DFT results

- NbO4Ru (space group Cmmm): r²SCAN (remark: the magnetic order is undecided) largest atomic moment 0.74 μB, magnetisation 0.20 T, size of the spin polarisation at Fermi level 72 %, lead of parallel spins over the best other order 3 meV per magnetic atom
- Co5Fe12Y2 (space group R-3m): r²SCAN largest atomic moment 2.86 μB, magnetisation 1.80 T, size of the spin polarisation at Fermi level 57 %, lead of parallel spins over the best other order 121 meV per magnetic atom
- Ni2Mn3O8 (space group C2/m): r2SCANh largest atomic moment 2.53 μB, magnetisation 0.46 T, lead of parallel spins over the best other order -65 meV per magnetic atom
- FePt2 (space group I4/mmm): r2SCAN+rVV10 largest atomic moment 3.33 μB, magnetisation 1.06 T, size of the spin polarisation at Fermi level 41 %, lead of parallel spins over the best other order 14 meV per magnetic atom
- Al8Mn4Sc (space group I4/mmm): r²SCAN largest atomic moment 2.60 μB, magnetisation 0.00 T, size of the spin polarisation at Fermi level 0.00 %, lead of parallel spins over the best other order -22 meV per magnetic atom
- C1b MnNiSb: r²SCAN largest atomic moment 3.88 μB, magnetisation 0.93 T, size of the spin polarisation at Fermi level 56 %, lead of parallel spins over the best other order 162 meV per magnetic atom [observed: ordered moment 3.85 μB (half-Heusler, for Mn, spin moment only, XMCD sum rules), saturation magnetisation 0.842 T (C1_b half-Heusler)]
- Ti3NbIn2N2 (space group P3m1): r²SCAN (remark: the magnetic order is undecided) largest atomic moment 0.06 μB, magnetisation 0.01 T, size of the spin polarisation at Fermi level 1 %, lead of parallel spins over the best other order 1 meV per magnetic atom
- Fe2BiO (space group I41/amd): r²SCAN largest atomic moment 2.88 μB, magnetisation 0.00 T, size of the spin polarisation at Fermi level 0.00 %, lead of parallel spins over the best other order -88 meV per magnetic atom
- Ga2NiSe4 (space group P-3m1): r²SCAN largest atomic moment 1.33 μB, magnetisation 0.00 T, lead of parallel spins over the best other order -57 meV per magnetic atom
- Cu2MoO5 (space group C2/m): r2SCAN+rVV10 (remark: the magnetic order is undecided) largest atomic moment 0.64 μB, magnetisation 0.11 T, lead of parallel spins over the best other order -11 meV per magnetic atom
- L10 MnRh (space group P4/mmm): r²SCAN (remark: the magnetic order is undecided) largest atomic moment 3.88 μB, magnetisation 0.00 T, size of the spin polarisation at Fermi level 0.00 %, lead of parallel spins over the best other order -2 meV per magnetic atom [observed: ordered moment 2.3 μB (tetragonal CuAu (L1_0) type, for Mn, 77 K, neutron diffraction)]
- Ba4GaO (space group P21/m): r²SCAN largest atomic moment 0.17 μB, magnetisation 0.00 T, size of the spin polarisation at Fermi level 0.00 %, lead of parallel spins over the best other order -6 meV per magnetic atom
- ScTe4Y2 (space group C2/m): r²SCAN largest atomic moment 0.36 μB, magnetisation 0.00 T, size of the spin polarisation at Fermi level 0.00 %, lead of parallel spins over the best other order -8 meV per magnetic atom
- Ba3Mn2O9Ru (space group C2/m): r2SCAN+U largest atomic moment 2.97 μB, magnetisation 0.00 T, lead of parallel spins over the best other order -74 meV per magnetic atom
- Rh2Pt7 (space group C2/m): r2SCAN+rVV10 largest atomic moment 0.96 μB, magnetisation 0.38 T, size of the spin polarisation at Fermi level 4 %, lead of parallel spins over the best other order 27 meV per magnetic atom
- FeO3Rb3 (space group C2/m): r2SCAN+U largest atomic moment 3.66 μB, magnetisation 0.00 T, lead of parallel spins over the best other order -45 meV per magnetic atom
- CLu2 (space group R-3m): r²SCAN (remark: the magnetic order is undecided) largest atomic moment 0.01 μB, magnetisation 0.03 T, size of the spin polarisation at Fermi level 33 %
- Bi3FeO7 (space group P21): r2SCAN+U largest atomic moment 3.89 μB, magnetisation 0.00 T, lead of parallel spins over the best other order -35 meV per magnetic atom
- Gd2MoO6 (space group P212121): r²SCAN (remark: the magnetic order is undecided) largest atomic moment 6.87 μB, magnetisation 0.00 T, lead of parallel spins over the best other order -1 meV per magnetic atom
- Mg2V3O8 (space group C2/m): r2SCAN+U largest atomic moment 0.81 μB, magnetisation 0.00 T, lead of parallel spins over the best other order -30 meV per magnetic atom
- Co4MnTi3 (space group R-3m): r²SCAN largest atomic moment 3.52 μB, magnetisation 0.77 T, size of the spin polarisation at Fermi level 65 %, lead of parallel spins over the best other order 45 meV per magnetic atom
- Bi2FeY6 (space group P-62m): r²SCAN largest atomic moment 2.80 μB, magnetisation 0.02 T, size of the spin polarisation at Fermi level 2 %
- GeTaY (space group P4/nmm): PBEsol largest atomic moment 0.17 μB, magnetisation 0.10 T, size of the spin polarisation at Fermi level 10 %, lead of parallel spins over the best other order 5 meV per magnetic atom
- Cu2NbNi5 (space group I4/mmm): r²SCAN largest atomic moment 0.49 μB, magnetisation 0.10 T, size of the spin polarisation at Fermi level 33 %, lead of parallel spins over the best other order 5 meV per magnetic atom
- Ag3F6Mg (space group P21/c): r²SCAN (remark: the magnetic order is undecided) largest atomic moment 0.53 μB, magnetisation 0.09 T, lead of parallel spins over the best other order 0.0 meV per magnetic atom
- Mg2MnPd6 (space group Pnma): r²SCAN largest atomic moment 4.15 μB, magnetisation 0.00 T, size of the spin polarisation at Fermi level 0.00 %, lead of parallel spins over the best other order -19 meV per magnetic atom
- SSc2 (space group P-3m1): r²SCAN largest atomic moment 0.27 μB, magnetisation 0.00 T, size of the spin polarisation at Fermi level 0.00 %, lead of parallel spins over the best other order -15 meV per magnetic atom
- Ba2Br6V (space group P21/c): r2SCAN+rVV10 (remark: the magnetic order is undecided) largest atomic moment 2.54 μB, magnetisation 0.00 T, lead of parallel spins over the best other order 0.0 meV per magnetic atom
- CuFNbO3 (space group P-1): r2SCAN+U largest atomic moment 0.75 μB, magnetisation 0.00 T, lead of parallel spins over the best other order -5 meV per magnetic atom
- Mn2S4Zn (space group Fd-3m): r²SCAN largest atomic moment 3.83 μB, magnetisation 0.72 T, size of the spin polarisation at Fermi level 100 %, lead of parallel spins over the best other order 7 meV per magnetic atom
- C2N4Zr9 (space group P-3c1): r²SCAN largest atomic moment 0.02 μB, magnetisation 0.03 T, size of the spin polarisation at Fermi level 12 %
- CaF6Mn (space group R-3): r²SCAN (remark: the magnetic order is undecided) largest atomic moment 2.43 μB, magnetisation 0.32 T, lead of parallel spins over the best other order 0.0 meV per magnetic atom